Calculated properties

Na2TlFeF6 (R3) was studied in r2SCAN+U, where its hole mass (in the ab plane) equals 7.3 m_e and its hole mass (along c) equals 7.0 m_e. C13H13NOS (Pc) was studied in r2SCAN+rVV10, where its hole mass (along c) equals 5.0 m_e and its hole mass (along b) equals 6.4 m_e. C13H10BF2N3 (Cc) was studied in r2SCAN+rVV10, where its hole mass (at 24° from the normal to the ab plane) equals 6.8 m_e, its hole mass (at 4° from [10−1]) equals 15 m_e and its hole mass (along b) equals 16 m_e. KCeSeS (R3m) was studied in r2SCAN+rVV10, where its hole mass (in the ab plane) equals 25 m_e. Within r2SCAN, Mn2SiSe4 olivine is found to have a hole mass (along b) of 0.37 m_e and a hole mass (along c) of 1.2 m_e. ilmenite-type LiNbO3 was studied in r2SCAN, where its hole mass (in the ab plane) equals 1.9 m_e and its hole mass (along c) equals 3.9 m_e. Within r2SCAN+rVV10, TlBaVS4 (P21/m) is found to have a hole mass (along b) of 0.54 m_e, a hole mass (at 20° from a) of 3.4 m_e and a hole mass (at 20° from the normal to the ab plane) of 7.7 m_e. Within r2SCAN, Ca2(CN2)F2 (P-3m1) is found to have a hole mass (in the ab plane) of 4.5 m_e. Na3ScRh2O6 (C2/m) was studied in r2SCAN, where its hole mass (at 2° from the normal to the bc plane) equals 6.6 m_e, its hole mass (at 2° from c) equals 8.2 m_e and its hole mass (along b) equals 11 m_e. Within r2SCAN+rVV10, CH4NaO7P2Sm (P21/c) is found to have a hole mass (along b) of 5.0 m_e, a hole mass (at 3° from a) of 12 m_e and a hole mass (at 3° from the normal to the ab plane) of 15 m_e. Na3Sc2InSe6 (C2/m) was studied in r2SCAN, where its hole mass (along b) equals 0.64 m_e, its hole mass (along a) equals 0.64 m_e and its hole mass (normal to the ab plane) equals 5.1 m_e. Within r2SCAN+U, CaNi2TeO6 (R3) is found to have a hole mass (in the ab plane) of 12 m_e and a hole mass (along c) of 16 m_e. Hg2Co3O8 (P-1) was studied in r2SCAN+U, where its hole mass (at 15° from the normal to the ac plane) equals 1.6 m_e, its hole mass (at 23° from [1−1−1]) equals 2.7 m_e and its hole mass (at 11° from a) equals 16 m_e. Within r2SCAN, CdZn3O4 (P3m1) is found to have a hole mass (in the ab plane) of 1.8 m_e and a hole mass (along c) of 15 m_e. ordered K1.5Na0.5MoO4 (C2/c) was studied in r2SCAN, where its hole mass (at 3° from the normal to the bc plane) equals 7.4 m_e and its hole mass (along b) equals 9.8 m_e. Sr2(NO3)(OH)3 (P-62m) was studied in r2SCAN, where its hole mass (in the ab plane) equals 32 m_e and its hole mass (along c) equals 2.2 m_e. Cs2Sr3Cl8 (C2/m) was studied in r2SCAN+rVV10, where its hole mass (along b) equals 4.9 m_e, its hole mass (at 22° from [10−1]) equals 20 m_e and its hole mass (at 20° from [101]) equals 35 m_e. K2BaZn2S4 (C2/m) was studied in r2SCAN+rVV10, where its hole mass (along b) equals 0.45 m_e, its hole mass (at 13° from the normal to the ab plane) equals 6.9 m_e and its hole mass (at 13° from a) equals 13 m_e. LiAg2PdCl6 (P1) was studied in r2SCAN, where its hole mass (at 16° from [01−1]) equals 4.3 m_e, its hole mass (at 9° from [10−1]) equals 8.4 m_e and its hole mass (at 2° from [111]) equals 14 m_e. Within r2SCAN+rVV10, Sn2TeS (Pmc21) is found to have a hole mass (along a) of 0.12 m_e, a hole mass (along b) of 0.32 m_e and a hole mass (along c) of 0.54 m_e. Within r2SCAN, Li4PdSnO6 (C2) is found to have a hole mass (at 18° from the normal to the bc plane) of 1.9 m_e, a hole mass (at 18° from c) of 3.5 m_e and a hole mass (along b) of 8.0 m_e. Ta4Ir5Sb5 (I-4) was studied in r2SCAN, where its hole mass (in the ab plane) equals 1.3 m_e and its hole mass (along c) equals 0.58 m_e. Within r2SCAN, Sr3Ta6Si4O26 (P-62m) is found to have a hole mass (in the ab plane) of 42 m_e and a hole mass (along c) of 5.3 m_e. Fe2InSnO6 (P1) was studied in r2SCAN+U, where its hole mass (at 7° from [110]) equals 13 m_e and its hole mass (at 22° from [1−11]) equals 28 m_e. Within r2SCAN+rVV10, Rb2Ac2HfS6 (C2/m) is found to have a hole mass (at 2° from a) of 2.7 m_e, a hole mass (along b) of 3.4 m_e and a hole mass (at 2° from the normal to the ab plane) of 9.5 m_e. clinopyroxene CaMgGe2O6 was studied in r2SCAN, where its hole mass (at 31° from a) equals 1.7 m_e, its hole mass (along b) equals 6.4 m_e and its hole mass (at 31° from the normal to the ab plane) equals 7.9 m_e. Rb3LiPu2O9 (P-3m1) was studied in r2SCAN, where its hole mass (in the ab plane) equals 4.3 m_e and its hole mass (along c) equals 1.8 m_e. Within r2SCAN+rVV10, ordered Cd0.5Zn0.5Te (P-4m2) is found to have a hole mass (in the ab plane) of 0.46 m_e and a hole mass (along c) of 0.56 m_e. Within r2SCAN, HfTeO5 (C2/c) is found to have a hole mass (along b) of 1.6 m_e, a hole mass (normal to the bc plane) of 1.7 m_e and a hole mass (along c) of 4.9 m_e. Within r2SCAN, Rb2Cu(H2P2O7)2·2H2O (P-1) is found to have a hole mass (at 9° from [011]) of 30 m_e and a hole mass (at 12° from [01−1]) of 39 m_e. Fe6O7F5 (P1) was studied in r2SCAN+U, where its hole mass (at 7° from [10−1]) equals 1.8 m_e, its hole mass (at 19° from [1−10]) equals 7.3 m_e and its hole mass (at 18° from [110]) equals 17 m_e. C9H12N2O4 (Cc) was studied in r2SCAN+rVV10, where its hole mass (at 2° from c) equals 7.2 m_e, its hole mass (at 2° from the normal to the bc plane) equals 19 m_e and its hole mass (along b) equals 24 m_e.